Calculations on Pd₃S (space group No. 63) (spin-orbit: if heavy) with DFT-r2SCAN yield a phonon-limited resistivity at 300 K along the best direction in r2SCAN, with any correction for spin-orbit coupling of 18.40 μΩ cm, a ratio of the highest to the lowest resistivity by direction in r2SCAN, with any correction for spin-orbit coupling of 2.63, a phonon-limited resistivity at 77 K by Ziman's formula of 5.40 μΩ cm, a rise of the phonon-limited resistivity with temperature at 300 K in r2SCAN, with any correction for spin-orbit coupling of 0.360 % per K, a Drude lifetime of the electrons at 300 K in r2SCAN, with any correction for spin-orbit coupling of 20.8 fs and a plasma energy in r2SCAN, with any correction for spin-orbit coupling of 2.80 eV.

With r2SCAN+U, we obtain for HoNbO₃ (space group No. 29) (remark: 4f levels left out) a theoretical band gap of 1.7 eV.

Calculations on SrRh₂B₂ (space group No. 70) with DFT-r2SCAN yield a density of 6.94 g/cm³, an energy above competing phases of -38 meV/atom, a cohesive energy of 5.66 eV/atom and a states at Fermi level of 0.18 per eV per atom.

With G0W0 from r2SCAN, we obtain for Rb₃Li₄Mg₄H₅F₁₀ (space group No. 65) (start: r²SCAN) a least direct gap by G0W0 from r2SCAN of 9.62 eV and an excess of the least direct gap over the band gap by G0W0 from r2SCAN of 0.00 eV.